At the r²SCAN level, a (100)-oriented surface of barium magnesium fluoride BaMgF4 (space group Cmcm) (terminated by BaMgF4 over BaMgF4) shows an ESS − EV (filled surface states) of 0.31 eV and a mean in-plane tensile surface stress of 1.0 N/m.
According to r²SCAN+U, a random solid solution of Zn1.5Ni1.5V2O8 (space group Cmce) has a ⟨dNN(Ni–O)⟩ of 2.06 Å and a ⟨dNN(Zn–O)⟩ of 2.09 Å.